Crystal  Symmetry  System  Theory  Long-wavelength refractive index (IPA + SOC)  Long-wavelength birefringence in the independent-particle approximation with spin-orbit coupling
wurtzite beryllium telluride  P6$_{3}$mc, hexagonal  gap: HSE06, wavelength: 498, thickness: 500  r2SCAN with spin-orbit coupling, by independent particles and with the shift to HSE06's gap, at long wavelengths  2.61  0.030
Bi$_{6}$MoO$_{9}$Cl$_{6}$  C2/m, monoclinic  gap: HSE06, wavelength: 589, thickness: 500  r2SCAN with spin-orbit coupling, by independent particles and with the shift to HSE06's gap, at long wavelengths  2.36  0.113